According to r²SCAN+U, ZnMnFe4O8 (space group F-43m) has a stabilization energy of the most stable spin configuration found, collinear or not, relative to the trial's own configuration of 0.0 meV per magnetic atom, a frozen-geometry noncollinear (NCL) energy gain of 0.0 meV per magnetic atom, an E(lowest collinear) − E(noncollinear) of 0.0 meV per magnetic atom, an energy gain of noncoplanar order over the lowest coplanar or collinear state of 0.0 meV per magnetic atom, a stabilization energy of the lowest collinear or noncollinear state relative to the ferromagnet of 113 meV per magnetic atom and a magnetisation μ₀M with spins free to rotate of 1.14 T.
At the r²SCAN+U level, pyroxene-type iron metagermanate shows a stabilization energy of the most stable spin configuration found, collinear or not, relative to the trial's own configuration of 0.0 meV per magnetic atom, a frozen-geometry noncollinear (NCL) energy gain of 0.0 meV per magnetic atom, an E(lowest collinear) − E(noncollinear) of 0.0 meV per magnetic atom, an energy gain of noncoplanar order over the lowest coplanar or collinear state of 0.0 meV per magnetic atom, a stabilization energy of the lowest collinear or noncollinear state relative to the ferromagnet of 3 meV per magnetic atom and a magnetisation μ₀M with spins free to rotate of 0.00 T.
According to r²SCAN+U, Mn2FeCr3O8 (space group R-3m) has a stabilization energy of the most stable spin configuration found, collinear or not, relative to the trial's own configuration of 0.0 meV per magnetic atom, a frozen-geometry noncollinear (NCL) energy gain of 0.0 meV per magnetic atom, an E(lowest collinear) − E(noncollinear) of 0.0 meV per magnetic atom, an energy gain of noncoplanar order over the lowest coplanar or collinear state of 0.0 meV per magnetic atom, a stabilization energy of the lowest collinear or noncollinear state relative to the ferromagnet of 66 meV per magnetic atom and a magnetisation μ₀M with spins free to rotate of 0.00 T.
At the r²SCAN+U level, wolframite-type manganese molybdate shows a stabilization energy of the most stable spin configuration found, collinear or not, relative to the trial's own configuration of 0.0 meV per magnetic atom, a frozen-geometry noncollinear (NCL) energy gain of 0.0 meV per magnetic atom, an E(lowest collinear) − E(noncollinear) of 0.0 meV per magnetic atom, an energy gain of noncoplanar order over the lowest coplanar or collinear state of 0.0 meV per magnetic atom, a stabilization energy of the lowest collinear or noncollinear state relative to the ferromagnet of 6.5 meV per magnetic atom and a magnetisation μ₀M with spins free to rotate of 0.00 T.
At the DFT (r2SCAN) level, orthorhombic lanthanum chromium oxide shows a stabilization energy of the most stable spin configuration found, collinear or not, relative to the trial's own configuration of 0.0 meV per magnetic atom, a frozen-geometry noncollinear (NCL) energy gain of 0.0 meV per magnetic atom, an E(lowest collinear) − E(noncollinear) of 0.0 meV per magnetic atom, an energy gain of noncoplanar order over the lowest coplanar or collinear state of 0.0 meV per magnetic atom, a stabilization energy of the lowest collinear or noncollinear state relative to the ferromagnet of 79.5 meV per magnetic atom and a magnetisation μ₀M with spins free to rotate of 0.00 T.
According to r²SCAN+U, KNa2FeO3 (space group Pnma) has a stabilization energy of the most stable spin configuration found, collinear or not, relative to the trial's own configuration of 0.0 meV per magnetic atom, a frozen-geometry noncollinear (NCL) energy gain of 0.0 meV per magnetic atom, an E(lowest collinear) − E(noncollinear) of 0.0 meV per magnetic atom, an energy gain of noncoplanar order over the lowest coplanar or collinear state of 0.0 meV per magnetic atom, a stabilization energy of the lowest collinear or noncollinear state relative to the ferromagnet of 164 meV per magnetic atom and a magnetisation μ₀M with spins free to rotate of 0.00 T.